Calculated properties

1. cesium diuranate [C2/m, #12], (001) in-plane biaxial strain of +1.5%: r2SCAN meta-GGA lowest ω$_{opt}$(Γ) (< 0 if imaginary) 42.33 cm⁻¹, average high-frequency dielectric constant 3.701, directionally averaged long-wavelength refractive index 1.924